First-principles data

When GdY3Sc4O12 in Pm is calculated with DFT (PBEsol), the average distance between Gd and its 8 nearest neighbours is 2.493 Å and the average distance between Y and its 8 nearest neighbours is 2.470 Å.